Simulation summary

Within DFT-HSE06, a Co1 Hf1 Si2(0 0 1) slab (space group Cmcm) (3.9 Å film) (remark: doubtful: it includes the strain energy of another functional's geometry) is found to have a surface formation energy of 1.8 J/m².